According to WC, a sheet of FeCrO4 has a ΔEf of -1.5 eV/atom.

At the DFT-LDA level, FeS in P4/nmm shows a ΔEf of -0.8 eV/atom. Experiment gives FeS (phase not stated) a formation enthalpy of -100.5 kJ/mol (298 K).